Benchmark for barite-type RaSO4

Formation energy: expt.: -352 kcal/mol, or -2.54 eV/atom (formation enthalpy, 298 K); -1473 kJ/mol, or -2.544 eV/atom (formation enthalpy, 298.15 K); -1471.1 kJ/mol, or -2.5412 eV/atom (formation enthalpy, 298 K) | calculated: DFT (r2SCAN) -2.415 eV/atom
Density: expt.: 5.77 g/cm³ | calculated: DFT (r2SCAN) 5.74 g/cm³